compound & symmetry & functional & result \\
\hline
Ag$_8$AuIn$_2$ & C2/m & r2SCAN & mean Bader basin volume (Ag) 17.7 Å³; mean Bader basin volume (Au) 20.4 Å³; mean Bader basin volume (In) 18.9 Å³ \\
C$_{32}$H$_{36}$Cl$_2$N$_4$O$_4$Ru & P$\bar{1}$ & r2SCAN+rVV10 & mean Bader basin volume (N) 11.4 Å³; mean Bader basin volume (H) 6.2 Å³; mean Bader basin volume (Ru) 13.3 Å³; mean Bader basin volume (C) 10.0 Å³; mean Bader basin volume (O) 16.8 Å³; mean Bader basin volume (Cl) 30.6 Å³ \\
Pt3As2 & Ibam & r2SCAN & mean Bader basin volume (Pt) 18.1 Å³; mean Bader basin volume (As) 15.1 Å³ \\
K$_3$MnU$_2$Se$_6$ & C2/m & r2SCAN+rVV10 & mean Bader basin volume (K) 21.3 Å³; mean Bader basin volume (Mn) 13.7 Å³; mean Bader basin volume (U) 21.7 Å³; mean Bader basin volume (Se) 36.8 Å³ \\
Pb$_2$ZnF$_6$ & P4$_2$/ncm & r2SCAN & mean Bader basin volume (Pb) 20.4 Å³; mean Bader basin volume (Zn) 8.3 Å³; mean Bader basin volume (F) 13.0 Å³ \\
Ba2Ag5In4 & Fmmm & r2SCAN & mean Bader basin volume (Ba) 29.6 Å³; mean Bader basin volume (Ag) 25.5 Å³; mean Bader basin volume (In) 25.9 Å³ \\
Sc$_3$Zr & Imm2 & r2SCAN & mean Bader basin volume (Sc) 17.3 Å³; mean Bader basin volume (Zr) 45.2 Å³ \\
LaRhGeO & P4/nmm & r2SCAN & mean Bader basin volume (La) 19.9 Å³; mean Bader basin volume (Rh) 19.8 Å³; mean Bader basin volume (Ge) 20.8 Å³; mean Bader basin volume (O) 13.6 Å³ \\
Cs$_4$Au$_3$ & I$\bar{4}$3d & r2SCAN & mean Bader basin volume (Cs) 40.9 Å³; mean Bader basin volume (Au) 50.6 Å³ \\
La$_2$NiPtSi$_4$ & Amm2 & r2SCAN & mean Bader basin volume (La) 21.0 Å³; mean Bader basin volume (Ni) 14.2 Å³; mean Bader basin volume (Pt) 22.8 Å³; mean Bader basin volume (Si) 18.1 Å³ \\
C$_{12}$H$_{36}$Cl$_2$P$_4$W & I$\bar{4}$2m & r2SCAN+rVV10 & mean Bader basin volume (W) 16.4 Å³; mean Bader basin volume (C) 12.2 Å³; mean Bader basin volume (P) 11.2 Å³; mean Bader basin volume (H) 6.6 Å³; mean Bader basin volume (Cl) 33.1 Å³ \\
MgVRhIr & F$\bar{4}$3m & r2SCAN & mean Bader basin volume (Mg) 4.7 Å³; mean Bader basin volume (V) 9.5 Å³; mean Bader basin volume (Rh) 19.0 Å³; mean Bader basin volume (Ir) 22.9 Å³ \\
La$_2$Al$_3$Sn & Pmm2 & r2SCAN & mean Bader basin volume (La) 25.2 Å³; mean Bader basin volume (Al) 23.0 Å³; mean Bader basin volume (Sn) 38.2 Å³ \\
K4HF3 & Pm-3m & r2SCAN & mean Bader basin volume (K) 20.5 Å³; mean Bader basin volume (H) 17.1 Å³; mean Bader basin volume (F) 18.7 Å³ \\
Mg$_2$AgAu & P4/mmm & r2SCAN & mean Bader basin volume (Mg) 5.9 Å³; mean Bader basin volume (Ag) 27.3 Å³; mean Bader basin volume (Au) 31.6 Å³ \\
NpVI$_6$ & P$\bar{3}$1m & r2SCAN+U+rVV10 & mean Bader basin volume (Np) 21.1 Å³; mean Bader basin volume (V) 12.9 Å³; mean Bader basin volume (I) 47.5 Å³ \\